DFT results

When Tl₂CdSnTe₄ in I-42m is calculated with HSE06 with spin–orbit coupling, the σ_aa/τ at zero doping and T = 600 K is 0.0088 ×10¹⁸ per Ω m s, the σ_aa/τ at zero doping and T = 900 K is 0.14 ×10¹⁸ per Ω m s, the intrinsic c-axis conductivity normalised by the relaxation time τ at 600 K is 0.0059 ×10¹⁸ per Ω m s and the intrinsic c-axis conductivity normalised by the relaxation time τ at 900 K is 0.097 ×10¹⁸ per Ω m s.
We ran r2SCAN with spin–orbit coupling on holes in elpasolite Cs₂NaScF₆ (remark: The holes are so heavy that they may hop rather than move in bands, which the calculation assumes) and found that its maximum S²σ/τ at 300 K is 15 ×10¹⁰ W/(m K² s), its maximum S²σ/τ at 600 K is 17 ×10¹⁰ W/(m K² s) and its maximum S²σ/τ at 900 K is 16 ×10¹⁰ W/(m K² s).
When Na₂CdSn in P6₃/mmc is calculated with r2SCAN with spin–orbit coupling (remark: The undoped crystal's own electrons and holes change the coefficient by 10 μV/K or more up to 10²⁰ per cm³ at 300 K, up to 10²⁰ at 600 K and up to 10²⁰ at 900 K, and the second set's often at heavier doping and lower temperature too. Those values, of which some even have their sign reversed, hang on the overlap, and on giving electrons and holes the same relaxation time. r2SCAN can close a real gap. HSE06 gives these bands no gap), the n_i at 300 K is 8.7e+19 cm⁻³, the n_i at 600 K is 1.1e+20 cm⁻³ and the n_i at 900 K is 1.4e+20 cm⁻³.
When electrons in NaSr3BiO6 in R-3c is calculated with r2SCAN with spin–orbit coupling, the thermopower at 900 K for a doping level of 1e+18 cm⁻³ is -550 μV/K, the thermopower at 900 K for a doping level of 1e+19 cm⁻³ is -353 μV/K, the thermopower at 900 K for a doping level of 1e+20 cm⁻³ is -170 μV/K and the thermopower at 900 K for a doping level of 1e+21 cm⁻³ is -47 μV/K.
We ran r2SCAN on half-Heusler LuNiSb in F-43m (remark: signs depend on the cell's orientation) and found that its piezoelectric charge constant (d14) is 5.2 pC/N.
When electrons in ordered Mg₀.₄Hg₀.₂Zn₀.₄Se in I-4m2 is calculated with HSE06 with spin–orbit coupling, the thermopower at 300 K for a doping level of 1e+18 cm⁻³ is -259 μV/K, the thermopower at 300 K for a doping level of 1e+19 cm⁻³ is -97 μV/K and the thermopower at 300 K for a doping level of 1e+20 cm⁻³ is -25 μV/K.
We ran r2SCAN on BaMg₂O₃ in Immm and found that its rms atomic displacement of barium per Cartesian direction at 298 K is 0.083 angstrom, its rms atomic displacement of magnesium per Cartesian direction at 298 K is 0.070 angstrom and its rms atomic displacement of oxygen per Cartesian direction at 298 K is 0.080 angstrom.
When NaMgAs in P4/nmm is calculated with r2SCAN with spin–orbit coupling, the intrinsic conductivity per unit relaxation time (σ/τ) at T = 900 K is 0.00030 ×10¹⁸ per Ω m s.